With r2SCAN+rVV10, we obtain for a Si atom (in Br3Si; bonded to 3 Br, and to 3 O and Al of the surface) of reacted SiBr4 (split into Br3Si (on Al and O) and Br (on Al)) on pristine α-Al2O3(0001) (adsorbed at an areal density of 0.73/nm²) (remark: other products may be lower) a shortest bond length Si-Br of 2.48 Å, a longest bond length Si-Br of 2.50 Å, a shortest bond length Si-O (to the surface) of 1.75 Å, a longest bond length Si-O (to the surface) of 1.76 Å, a bond length Si-Al (to the surface) of 2.42 Å and a height above the adsorbate-free surface's top heavy atom of 1.2 Å.

Calculations on a Si atom (bonded to 4 Br) of intact adsorbed SiBr4 on clean RuAl(110) (adsorbed at an areal density of 1.00/nm²) with r2SCAN+rVV10 (remark: at best metastable, as a reacted form is lower) yield a shortest bond length Si-Br of 2.20 Å, a longest bond length Si-Br of 2.24 Å and a height above the adsorbate-free surface's top heavy atom of 3.7 Å.